Compound, Space group, Functional, Static dielectric constant ε_0
ZrGe2O6, P-31m, DFT (r2SCAN), 20.7
AgCd2AlO4, I-42m, B3LYP, 10.3